Relaxed structures from a DFT study of the aqueous equilibrium [Sr(H3SiO4)(H2O)6]⁺ ⇌ [Sr(H3SiO4)(OH)(H2O)5] + H⁺; ligand, in any protonation state: silicate

They can include metastable forms and fragments. Learned potentials proposed many of the starting structures.

A dissolved species (16 H, 11 O, 1 Si and 1 Sr atoms, singlet), relaxed in B3LYP-D4 in a continuum of water:
29
pbc="F F F"
Sr -0.367 0.483 -0.311
O 1.707 -2.897 3.201
Si 1.697 -1.594 2.165
O 0.106 -1.319 1.653
O 2.492 -2.178 0.85
O 2.208 -0.239 2.799
O -2.724 -0.068 0.672
O -1.823 0.648 -2.484
O 0.935 2.197 -1.807
O -1.593 2.79 0.043
O 1.475 -0.985 -1.2
O 0.986 1.657 1.55
O -0.792 -2.224 -1.075
H 1.488 -2.703 4.124
H -0.348 -2.094 1.288
H -3.09 -0.966 0.661
H -3.485 0.517 0.54
H -1.429 0.907 -3.331
H -2.487 -0.021 -2.711
H 1.552 1.918 -2.501
H 0.535 3.015 -2.139
H -2.142 3.194 -0.646
H -1.141 3.533 0.471
H 2.02 -0.862 -1.988
H 2.178 -1.731 -0.018
H 1.604 2.37 1.334
H 1.522 0.965 2.083
H -1.233 -2.376 -1.924
H 0.149 -1.937 -1.3

A dissolved species (14 H, 10 O, 1 Si and 1 Sr atoms, singlet), relaxed in B3LYP-D4 in a continuum of water:
26
pbc="F F F"
Sr -0.61 -0.106 -0.332
O 1.124 -1.131 0.999
Si 2.404 -0.481 1.664
O 2.322 -0.653 3.323
O 3.858 -1.223 1.3
O 2.605 1.111 1.279
O 0.404 2.117 0.362
O -2.467 0.816 -1.93
O 0.853 0.425 -2.413
O -2.603 -1.486 0.613
O -1.639 1.384 1.722
O -0.643 -2.28 -1.819
H -3.253 -1.174 1.26
H 0.483 2.917 -0.174
H 1.219 1.301 -2.61
H -0.413 -3.14 -1.434
H 3.047 -0.264 3.832
H -2.453 1.888 1.577
H -3.003 -2.267 0.201
H -0.894 1.926 1.302
H -2.313 1.469 -2.63
H 4.162 -1.122 0.387
H 1.767 1.57 0.915
H 0.824 -0.038 -3.264
H -1.376 -2.47 -2.426
H -3.405 0.908 -1.703

A dissolved species (14 H, 10 O, 1 Si and 1 Sr atoms, singlet), relaxed in B3LYP-D4 in a continuum of water:
26
pbc="F F F"
Sr 0.154 -0.206 0.353
O -1.499 1.428 -1.017
Si -0.589 1.273 -2.334
O 0.698 0.369 -2.026
O -1.573 0.66 -3.555
O -0.146 2.766 -2.995
O 2.344 0.985 1.141
O -0.467 2.378 1.126
O -1.187 -2.206 -0.68
O 0.631 -1.635 2.511
O 2.14 -1.883 -0.172
O -2.084 -0.453 1.762
H 2.108 -2.807 0.121
H -2.083 -0.252 2.711
H -1.136 2.479 1.818
H 0.599 3.191 -2.547
H 3.165 0.51 1.34
H -1.569 -2.908 -0.13
H 1.518 -1.84 2.844
H -1.124 0.487 -4.395
H -2.854 0.022 1.413
H -0.847 -2.661 -1.466
H 0.05 -1.696 3.284
H 2.389 -1.932 -1.108
H 2.345 1.755 1.731
H -0.982 2.177 0.27

A dissolved species (12 H, 9 O, 1 Si and 1 Sr atoms, singlet), relaxed in B3LYP-D4 in a continuum of water:
23
pbc="F F F"
Sr 0.875 -0.099 0.238
O -1.22 -1.24 0.487
Si -2.486 -0.895 -0.429
O -2.241 -0.776 -2.004
O -3.764 -1.968 -0.197
O -3.041 0.604 0.189
O -0.701 1.913 0.646
O 2.766 1.408 -0.678
O 0.222 -0.164 -2.234
O 1.723 0.415 2.613
O 2.404 -2.156 0.265
H 0.326 0.578 -2.846
H 2.931 1.636 -1.606
H 3.373 -2.167 0.295
H 1.481 1.199 3.131
H -1.623 1.582 0.486
H -3.716 1.044 -0.348
H -3.973 -2.157 0.73
H 2.526 0.069 3.034
H 2.133 -3.073 0.429
H -0.795 -0.398 -2.222
H -0.644 2.768 0.194
H 3.448 1.878 -0.174

A dissolved species with 12 outer waters (40 H, 23 O, 1 Si and 1 Sr atoms, singlet), relaxed in B3LYP-D4 in a continuum of water:
65
pbc="F F F"
Sr 0.116 0.361 -0.06
O 1.871 -0.838 4.222
Si 1.643 -0.635 2.61
O 0.329 -1.491 2.043
O 2.985 -1.271 1.894
O 1.304 0.858 2.146
O -2.421 -0.216 0.297
O -0.907 1.147 -2.398
O 1.888 1.972 -1.219
O -0.942 2.747 0.454
O 2.126 -1.223 -0.616
O -0.114 2.424 3.713
O -0.302 -2.056 -1.184
H 1.568 -0.113 4.825
H 0.431 -2.462 1.878
H -2.549 -1.155 0.568
H -2.862 0.374 0.952
H -1.036 2.103 -2.498
H -1.797 0.743 -2.521
H 2.388 1.473 -1.915
H 1.538 2.757 -1.668
H -1.276 3.201 -0.335
H -0.359 3.41 0.91
H 2.662 -0.838 -1.327
H 2.83 -1.273 0.899
H 0.079 3.308 3.354
H 0.383 1.81 3.091
H -0.593 -2.1 -2.122
H 0.69 -1.962 -1.165
O -3.151 1.863 1.912
H -2.401 2.312 1.458
H -3.942 2.355 1.644
O 2.614 -3.792 -0.362
H 2.468 -2.802 -0.525
H 2.432 -4.223 -1.21
O 0.645 -4.138 1.488
H -0.167 -4.398 1.027
H 1.34 -4.088 0.779
O 2.875 2.784 1.309
H 2.765 2.618 0.351
H 2.357 2.018 1.707
O -3.266 -0.32 -2.275
H -4.06 0.205 -2.455
H -3.088 -0.229 -1.301
O 0.627 -0.039 -4.323
H 0.096 0.502 -3.687
H 0.544 0.41 -5.178
O -2.369 -2.973 0.403
H -3.034 -3.1 -0.309
H -1.54 -2.784 -0.093
O -1.366 -1.981 -3.751
H -2.082 -1.405 -3.42
H -0.695 -1.362 -4.11
O -4.092 -3.018 -1.825
H -5.04 -3.029 -1.629
H -3.896 -2.088 -2.071
O 0.758 4.403 1.783
H 0.886 5.315 1.485
H 1.613 3.926 1.6
O 3.059 0.369 -3.079
H 3.718 0.741 -3.684
H 2.259 0.19 -3.631
O 1.036 1.208 5.835
H 0.628 1.792 5.142
H 1.8 1.704 6.166

A dissolved species with 12 outer waters (38 H, 22 O, 1 Si and 1 Sr atoms, singlet), relaxed in B3LYP-D4 in a continuum of water:
62
pbc="F F F"
Sr -0.751 0.289 0.253
O 1.326 -0.636 1.123
Si 2.564 0.103 1.818
O 2.643 -0.234 3.452
O 4.039 -0.375 1.237
O 2.469 1.737 1.702
O 0.143 2.515 0.942
O -2.879 1.477 -0.845
O -0.186 0.804 -2.259
O -3.082 -0.904 0.982
O -1.385 1.439 2.682
O -0.992 -2.06 -1.014
H -2.844 -1.83 1.226
H 0.066 3.381 0.51
H -0.813 0.279 -2.79
H -1.392 -2.692 -0.378
H 2.759 -1.187 3.675
H -2.322 1.693 2.591
H -3.62 -1.001 0.181
H -0.838 2.098 2.137
H -2.605 2.282 -1.334
H 4.22 -0.139 0.295
H 1.562 2.109 1.393
H 0.723 0.494 -2.522
H -1.687 -1.827 -1.669
H -3.484 1.752 -0.128
O 2.851 -0.131 -5.486
H 2.736 -0.986 -5.93
H 2.255 0.47 -5.962
O 1.517 -2.674 -1.912
H 1.453 -3.355 -2.597
H 0.586 -2.516 -1.617
O -0.079 -0.293 4.409
H -0.571 0.346 3.843
H 0.862 -0.162 4.166
O -0.195 5.059 -0.636
H -0.903 5.588 -0.241
H -0.65 4.481 -1.293
O -4.101 1.587 1.731
H -4.986 1.719 2.102
H -3.974 0.616 1.681
O -2.697 -0.631 -2.68
H -3.042 0.094 -2.114
H -3.429 -0.895 -3.256
O 2.253 -0.203 -2.786
H 2.033 -1.137 -2.536
H 2.45 -0.216 -3.753
O 4.496 0.398 -1.353
H 3.7 0.179 -1.902
H 5.228 -0.081 -1.769
O 0.212 -2.476 2.634
H -0.086 -1.865 3.344
H 0.674 -1.836 2
O 2.646 -2.992 3.854
H 1.737 -2.985 3.466
H 2.525 -3.262 4.777
O -1.403 3.273 -2.368
H -0.84 2.467 -2.46
H -1.623 3.548 -3.27
O -1.92 -3.352 1.269
H -2.219 -4.228 1.553
H -1.13 -3.117 1.832
